DFT results

1. VB2, (10-11) film, about 8 Å thick, with Hf for the outermost V: HSE06 hybrid DFT calculated electronic band gap 0.0 eV
2. AlInAsSb (R3m), (11-20) face, slab thickness = 4.3 Å: HISS VBM depth below vacuum 5.8 eV
3. Co6TiSi5 (P2/m), neutral silicon vacancy (VSi) (12-fold site), cell size N_atoms = 48: r2SCAN meta-GGA (remark: doubtful: it relaxed to a cell whose proportions differ from the given one's by over 8%) density of electronic states g(E) within roughly 0.4 eV on either side of the Fermi level 0.293 states/eV per atom, spin polarization P close to the Fermi level 57.86 %, cell spin magnetic moment 20.29 Bohr magnetons, maximum site-projected spin moment 0.958 Bohr magnetons
4. PbHgZn2Te4 (Pmm2), neutral Hg-on-Pb antisite, 32-atom cell, from the pure elements: r2SCAN meta-GGA E_form 0.0 eV